Calculations on CsRbSeO₄ (P3̄m1) with r2SCAN yield a cell volume per atom of 22.3 Å3/atom.
Calculations on Cd5(BO3)3Cl (Cm) with HSE06 yield a theoretical minimum direct band gap of 3.63 eV.
Calculations on YAgSe₂ (P4̄2₁m) with r2SCAN+rVV10 yield a magnetic moment of 0.00 μB per atom.
As measured, In2O3 (R-3c) has a density of 7.31 g/cm³ (rhombohedral, calculated from the unit cell). As measured, In2O3 (Ia-3) has a cohesive energy of 4.49 eV per atom. Calculations on rh-In₂O₃ with r2SCAN yield a ρ of 7.23 g/cm^3, an energy above the convex hull of competing phases of 21 meV per atom and a cohesive energy E_c of 4.49 eV per atom.
With r2SCAN+U, averaged at 300 K, we obtain for TlMnIO6 (P312) an average hole effective mass of 0.70 m₀.
Calculations on BaAu₄Sn₁₂ (Im3̄) with a learned potential, at 300 K with vibrations, on a structure that the potential relaxed and DFT didn't yield a volume at 300 K from a machine-learned potential including vibrational effects of 25.80 Å3/atom.
With r2SCAN, we obtain for Cs2Lu3Zn5Ge5 (P3m1) a spin polarization P of the electric current (P < 0 for minority spin) of 0.0 %, a min. plasma freq. over all directions of 1.17 eV, a free-carrier plasma frequency along the direction where it is highest of 3.28 eV, a resistivity–mean free path product of 38.0 10⁻¹⁶ Ω m², a resistivity × electron MFP, best axis of 28.8 10⁻¹⁶ Ω m² and a highest ρλ among the transport axes of 103.9 10⁻¹⁶ Ω m².
With r2SCAN+rVV10, we obtain for AgCaTeF (P4/nmm) a formation energy per atom of -2.09 eV per atom.
With HSE06, we obtain for RbAg₂VS₄ (Ama2) a theoretical energy band gap of 1.90 eV.
When Pb2O(CO3) (P212121) is measured, the formation enthalpy is -1.363 eV/atom (298 K). With r2SCAN+rVV10, we obtain for shannonite (Pb₂O(CO₃)) a formation energy per atom of -1.48 eV per atom.
Calculations on In₂GaPS₂ (P3m1) with r2SCAN+rVV10 yield a formation energy per atom of -0.60 eV per atom.
Calculations on Rb₂O₂ (Immm) with HSE06 yield a theoretical minimum direct band gap of 3.47 eV.
Calculations on Na₃RhSn₄ (P4/mmm) with r2SCAN+rVV10 yield a ρ of 6.02 g/cm^3, a cohesive energy E_c of 3.08 eV per atom and a density of states at the Fermi level of 0.403 per eV per atom.
With r2SCAN, we obtain for CsCl-type LuPd (Pm3̄m) an average C_abs/V of a small sphere in water (λ = 700–1350 nm) of 4.8 μm² per μm³ and an average C_abs/V of a small sphere in water (λ = 400–700 nm) of 38.7 μm² per μm³.
With r2SCAN+rVV10, we obtain for Cs₂YInBr₆ (P2₁/c) a formation energy per atom of -1.86 eV per atom.
Calculations on KVWO6 (Cc) with r2SCAN yield a formation energy per atom of -2.43 eV per atom.